First-principles data

defect chalcopyrite CdIn$_2$Te$_4$, using the CdGa$_2$Te$_4$ cell parameters | PBE+D3(BJ) | computed min. direct gap: 0.806 eV; vs experiment: unstrained CdIn2Te4 (I-4): smallest direct gap = 1.25 eV (293 K, unpolarized, optical absorption)
WMoS$_2$Se$_2$ (space group P$\bar{3}$m1, #164), [1$\bar{1}$00] axis strained uniaxially by +0.5% | r2SCAN+D3(BJ) | a-axis length: 3.245 Å | unit cell dimension c: 25.40 Å | mass density: 7.220 g/cc | average nearest-neighbour interatomic distance: 2.447 Å | min. Mo–1NN distance: 2.408 Å | longest Mo bond length in the first coordination shell: 2.523 Å